Calculated properties

ScB7N8 [Amm2]; GFN1-xTB (tight binding); volume per atom: 8.7 Å³ per atom
ordered Sn0.5Ge0.5O2 [I-4m2], uniaxial strain ε = +1.2% along [001]; PBE+D3(BJ) (remark: without LO-TO splitting); highest-frequency Γ mode without LO–TO splitting: 757 cm-1
HfZrS4, sheet, +1.5% biaxial strain in its plane; DFT (PBEsol); ionisation energy: 6.43 eV
CdBe2Te3 [C222]; PET-OMat-S (machine-learned potential); volume per atom: 24.3 Å³ per atom